Q: What does HSEsol give for Bi1 C1 La2 Mg1 in P4/mmm?
A: The near-Fermi-level density of states (DOS, window half-width ≈ 0.4 eV) is 0.348 states/eV per atom.

Task: estimate the HSE06 hybrid DFT result for a Ta_Nb center in Ir2 Mg1 Nb2 in P4/mbm (site fraction 1/12).
Answer: near-Fermi-level density of states (DOS, window half-width ≈ 0.4 eV) 0.454 states/eV per atom

Task: estimate the r2SCAN meta-GGA result for Co1 Mo1 Ru5 Ta1 in I4mm.
Answer: near-Fermi-level density of states (DOS, window half-width ≈ 0.4 eV) 0.978 states/eV per atom and Ta₂Ru₅Co–Mo₂Ru₅Co mixing energy (P4/mmm endmembers as reference) -3.633 meV per atom

Q: What does r2SCAN meta-GGA give for Al6 Ca1 Pd4 in P-6m2?
A: The near-Fermi-level density of states (DOS, window half-width ≈ 0.4 eV) is 0.326 states/eV per atom.

Task: estimate the DFT-LDA result for Sn1 Y6 Zn5 in Immm.
Answer: near-Fermi-level density of states (DOS, window half-width ≈ 0.4 eV) 0.774 states/eV per atom

Q: What does PBEsol+SOC give for Co1 Hf1 Ni4 in F-43m?
A: The near-Fermi-level density of states (DOS, window half-width ≈ 0.4 eV) is 1.297 states/eV per atom, the largest single-site spin moment (m_max) is 1.508 μB and the largest magnitude of the atomic orbital moment μL is 0.134 μB.

Task: estimate the GGA-PBEsol result for a neutral Pd-on-Al antisite in YPd2Al3 in P6/mmm (54-atom cell).
Answer: near-Fermi-level density of states (DOS, window half-width ≈ 0.4 eV) 0.452 states/eV per atom

Q: What does AM05 give for Ge2Si5C in P3m1?
A: The near-Fermi-level density of states (DOS, window half-width ≈ 0.4 eV) is 0.098 states/eV per atom.